First-principles data

Q: What does PBEsol+U give for Mg10GdY (C2/m)?
A: The N(E) within ~0.4 eV of EF is 0.619 states/eV per atom, the spin polarization around the Fermi energy is -0.12 % and the highest spin magnetic moment among all atomic sites is 7.091 Bohr magnetons.

Task: estimate the DFT-r2SCAN result for W3Mo6Mn2Cr (Imm2, No. 44).
Answer: N(E) within ~0.4 eV of EF 0.788 states/eV per atom, highest zone-center phonon frequency of the computed cell 283.1 cm-1 and mixing enthalpy with respect to F-43m WMo2Cr and F-43m WMo2Mn -4.805 meV atom⁻¹

Task: estimate the HISS result for AlB2-type YB2 (P6/mmm, No. 191).
Answer: N(E) within ~0.4 eV of EF 0.221 states/eV per atom

Task: estimate the DFT-r2SCAN result for TiTaC (I4_1md, No. 109).
Answer: N(E) within ~0.4 eV of EF 0.570 states/eV per atom

Q: What does DFT-r2SCAN give for Al4N2AsSb (Pmm2)?
A: The N(E) within ~0.4 eV of EF is 0.167 states/eV per atom.

Q: What does vdW-DF give for Ca2La4Sn2CN (I4/mmm, No. 139)?
A: The N(E) within ~0.4 eV of EF is 0.362 states/eV per atom and the highest zone-center phonon frequency of the computed cell is 389.8 cm-1.

Q: What does optB88-vdW give for ScAu4Sn (F-43m, No. 216)?
A: The N(E) within ~0.4 eV of EF is 0.623 states/eV per atom.

Q: What does r²SCAN-L give for BaTiRhP2 (F222)?
A: The N(E) within ~0.4 eV of EF is 0.463 states/eV per atom.

Q: What does r²SCAN+SOC give for TiSn3S6Te2 (P3m1, No. 156) (-1.5% uniaxial strain along [11-20])?
A: The N(E) within ~0.4 eV of EF is 0.254 states/eV per atom.

Q: What does DFT (LDA) give for Hf4VS6Se4 (P3m1, No. 156)?
A: The N(E) within ~0.4 eV of EF is 0.248 states/eV per atom, the spin polarization around the Fermi energy is 60.95 % and the highest spin magnetic moment among all atomic sites is 1.153 Bohr magnetons.

Task: estimate the DFT-HSE06 result for Cu3Au-type Pt3Mg.
Answer: N(E) within ~0.4 eV of EF 0.642 states/eV per atom and highest zone-center phonon frequency of the computed cell 283.2 cm-1

Q: What does rev-vdW-DF2 give for La2Cu (Pnnm, No. 58)?
A: The N(E) within ~0.4 eV of EF is 1.595 states/eV per atom.